## MgSnF6 [Fm-3m, #225]
TM results
volume: 15.4 Å³ per atom